HISS run on monoclinic HfO2, hydrogen-sulfur pair (H_i–S_O), O site in a shell of 3 Hf, mean radius 2.08 Å, charge states 0 and -1 with net moments of 1 μB and 0 μB respectively (remark: one charge is never the lowest (negative U); the host also self-traps holes; such values missed their lab check) finished: vertical optical emission energy, defect to valence band, charge -1 before capture = 1.68 eV, vertical photoionisation energy for hole release from charge state 0 = 5.44 eV
DD-r2SCAN run on 4H-SiC (space group P63mc), vacancy of C next to interstitial H, on the quasi-cubic site of C, net spin 1 μB at charge 0 and 0 μB at charge -1 (remark: such values missed their lab check) finished: classical (Franck-Condon) emission energy for radiative electron capture at charge 0 = 0.25 eV, vertical optical ionization energy, electron to the conduction band, initial charge state -1 = 1.17 eV, vertical optical emission energy, defect to valence band, charge -1 before capture = 2.33 eV, vertical photoionisation energy for hole release from charge state 0 = 3.25 eV